First-principles data

r2SCAN with HSE06 band edges gives the Cl_O defect in In8Ba8O19 [Cm] (4b position, fractional coordinates 0.28, 0.39, 0.22, optimal growth conditions for forming the defect) (remark: further charges may be stable) a formation energy with Fermi level at valence band top (charge +1) of -0.44 eV. r2SCAN + spin-orbit coupling predicts that β-HfNBr [R-3m] has a undoped Seebeck coefficient with scattering by density of states (900 K) of -183 μV/K. HSE06 + spin-orbit coupling gives ZrCuSiAs [P4/nmm] a undoped Seebeck coefficient with scattering by density of states (300 K) of 1 μV/K, a undoped Seebeck coefficient with scattering by density of states (600 K) of 2 μV/K and a undoped Seebeck coefficient with scattering by density of states (900 K) of 4 μV/K. r2SCAN gives Nb2AuB2 [Cmmm] a quadrupole coupling size (Au) of 128 MHz, a highest NQR line (Au) of 69.1 MHz, a field gradient Vzz (B) of 0.45 ×10²¹ V/m², a field gradient's asymmetry (B) of 0.33, a quadrupole coupling size (B) of 0.439 MHz and a highest NQR line (B) of 0.223 MHz. r2SCAN predicts that the Mössbauer signal from 193Ir nuclei in Ga3Ir2Rh [P4/mmm] has a quadrupole splitting (Ir) of -0.17 mm/s, a field gradient Vzz (Ir) of -1.08 ×10²¹ V/m² and a field gradient's asymmetry (Ir) of 0.00. r2SCAN+rVV10 gives BiIrBa2N [P4/mmm] a daylight through a 10 nm film of 49 %. r2SCAN + spin-orbit coupling gives MnTe2O5 [Pbcn] a magnetic anisotropy constant of 0.15 MJ/m³. r2SCAN predicts that Ru3V2Ti [P4/mmm] has a states at the Fermi level of 0.71 per eV per atom. r2SCAN predicts that the Mössbauer signal from 197Au nuclei in AuPd6Ni2 [C2/m] has a quadrupole splitting (Au) of 0.30 mm/s, a field gradient Vzz (Au) of 2.65 ×10²¹ V/m² and a field gradient's asymmetry (Au) of 0.58. r2SCAN with HSE06 band edges predicts that the V_Ge defect in pyrochlore In2Ge2O7 has a unpaired electrons (charge +4) of 2. r2SCAN + spin-orbit coupling gives V3S4 [C2/m] a magnetic anisotropy constant of 0.14 MJ/m³ and a magnetic anisotropy energy of 0.033 meV per magnetic atom. r2SCAN+U predicts that IrNiO4 [Cmmm] has a field gradient Vzz (Ir) of 29.0 ×10²¹ V/m² and a field gradient's asymmetry (Ir) of 0.94. r2SCAN+rVV10 gives the 197Au Mössbauer spectrum of TlAuCl2F2 [C2/c] a quadrupole splitting (Au) of 1.04 mm/s, a field gradient Vzz (Au) of 9.77 ×10²¹ V/m² and a field gradient's asymmetry (Au) of 0.07. r2SCAN gives Pt4Mn [I4/m] a field gradient Vzz (Pt) of -3.14 ×10²¹ V/m² and a field gradient's asymmetry (Pt) of 0.20. r2SCAN predicts that the neutral V_Se defect in Bi2Se3O9 [P2_1/c] (lattice site 4e, (x, y, z) = (0.07, 0.72, 0.12), at the Se-rich chemical potential) has a unrelaxed formation energy of 8.57 eV and a change of net moment of 2 μB. r2SCAN + spin-orbit coupling gives Y2Co3Ga [P63/mmc] a magnetic anisotropy constant of -0.51 MJ/m³ and a magnetic anisotropy energy of -0.11 meV per magnetic atom.